R3m InGaZnO₄ with Ge substituted for 6.25% of the Ga atoms (7.7×10²⁰ cm⁻³), layered Ga/Zn ordering, periodically repeated neutral impurities, r2SCAN lattice of the pure host crystal, spin-orbit coupling not included; DFT (r2SCAN) (remark: not checked against measurements); impurity scattering potential for electrons (rms matrix element times cell volume) at q = 0.60 Å⁻¹ and 1.09 eV from the conduction band edge 66 eV Å³
amorphous SiO₂ with 4.1 OH/nm², reaction [CH3O3S]* + Hf(NMe2)4 → NMe2* + [CH3O3S]Hf(NMe2)3 (Hf(NMe2)4 = tetrakis(dimethylamido)hafnium) at a full inhibitor layer of methanesulfonic acid (bound by MeSO3H + OH* → CH3SO3* + H2O; 3.4 per nm²), less one molecule per cell,, 1.45 nm² supercell; r2SCAN+rVV10 (remark: not checked against measurements; a higher saddle may lie on the way; an unconfirmed saddle; one patch of a glass that a learned potential made; the slab has a lower form); energy of the transition state with respect to the separated reactants -0.56 eV; ΔE‡ (from the adsorbed state) 0.29 eV
Ir (space group Fm-3m), compression ∥ [111], all other σij = 0; DFT (r2SCAN) (remark: past the first instability in r2SCAN); d(Ir–Ir) of the most stretched bond at a compressive strain of 10% 2.807 Å; d(Ir–Ir) of the most stretched bond at a compressive strain of 12% 2.840 Å; d(Ir–Ir) of the most stretched bond at a compressive strain of 14% 2.886 Å; d(Ir–Ir) of the most stretched bond at a compressive strain of 14.5% 2.900 Å; d(Ir–Ir) of the most stretched bond at a compressive strain of 16% 2.944 Å; d(Ir–Ir) of the most stretched bond at a compressive strain of 18% 3.101 Å
amorphous InGaZnO4 of low density (4.75 g/cm³), O atom (neighbours Ga at 1.82 Å (which has 4 O), Zn at 1.92 Å (4 O), In at 2.14 Å (6 O); 3.97 Å from the defect) at interstitial H (charge -1; as H on metal; nearest metals Zn at 1.7 Å, In at 1.8 Å, Zn at 2.9 Å, In at 3.2 Å and Ga at 3.3 Å); DFT (r2SCAN) (remark: such values missed their lab check; a learned potential made the glass; usually not the lowest form at this charge); ¹⁷O QCC (C_Q) 5.21 MHz; electric field gradient asymmetry parameter 0.26
Si1 Ti1 (space group Pnma), O bound to the Ti vacancy, O with 1 Si and 2 Ti neighbors; RPBE on rescaled r2SCAN geometries (remark: not checked against measurements); ZPE-uncorrected E_bind(O_i–vacancy) with attraction taken as positive 0.97 eV; Eb(O–vacancy) for interstitial O (positive = bound, incl. r²SCAN ZPE) 0.99 eV
NH₂O⁻-mediated Si–O bond scission in the SiO₂ model cluster Si(OSiH₃)₂F-OSiH₃ in water, 1 M etchant, 3 more waters treated explicitly, associative channel, distinct from the lowest-lying path found; r2SCAN-D4/SMD//B3LYP-D4 (remark: this method missed its lab check); Gibbs free energy barrier at 25 °C (largest rise from the reactants or any preceding minimum) 51.2 kJ/mol
(100) HfF₄ with one additional HfF₄ unit, reaction HfI* + 3 F* → HfF3I(g) at the added Hf atom (originally bonded to 6 F), 1.52 nm² surface cell; RPBE//r2SCAN+rVV10 (remark: not checked against measurements); E_des(etch product) -0.24 eV
O1 Zn1, In–vacancy complex (In_Zn–V_Zn), charge 0, spin 1/2, about C1 symmetry, nucleus: Zn with 4 O at 1.93 to 2.00 Å, 2.0 Å from the atom with the most spin; hybrid DFT (HSE06); quadrupole coupling constant of ⁶⁷Zn 17.4 MHz; asymmetry parameter η 0.46; N↑ − N↓ in the atom's Voronoi cell 0.005 electrons; spin-up minus spin-down s occupation in the atom's PAW sphere -0.005 electrons; PAW-sphere p spin population of the atom -0.006 electrons; d-projected spin magnetization within the atom's PAW sphere 0.015 electrons
amorphous Al2O3 on β-Ga2O3(-201), Ga atom (bonded to 1 H at 1.75 Å and 3 O at 1.79 to 1.83 Å; bonded to the added H; 0.5 Å into the β-Ga2O3 from the interface) at an O vacancy with added H (charge +1; 1.0 Å into the β-Ga2O3 from the interface) in a stack; HSE06 ΔSCF (remark: atoms' shifts narrowly missed their lab check; one small model of the interface; the glass has partly ordered); ΔEB(Ga 2p) relative to the same atom in the defect-free system 0.84 eV
bare Mo(110), tetrakis(dimethylamido)hafnium adsorbed on a full inhibitor layer of (dimethylamino)trimethylsilane (bound by SiMe3(NMe2) → SiC5H14N* + ½ H2; 2.0 per nm²), 1.54 nm² cell; r2SCAN+rVV10 (remark: not checked against measurements); adsorption energy for molecular (undissociated) adsorption, negative if favorable -0.64 eV
La1 Ru1 Si2 (space group P2₁/m), r2SCAN-optimized geometry with lattice parameters b < a < c; DFT (r2SCAN); ρ0λ from the directionally averaged conductivity in the constant-mean-free-path approximation 20.7 ×10⁻¹⁶ Ω m²
gas-phase reaction HfCpCl3 + cyclo[OSiH2OSiH2OSiH2OSiH2] → Hf(OSiH2OSiH2OSiH2OSiH2(cyclo[CHCHCHCHCH]))Cl3, second reactant: a molecular model of a siloxane ring of four Si; surface modeled: silica; PBE0-D3(BJ)//ωB97X-D3(BJ) (remark: not checked against measurements; another of the model's groups binds in the highest saddle, which may lie too low); singlet TS enthalpy relative to isolated reactants (T = 298 K) 159.0 kJ/mol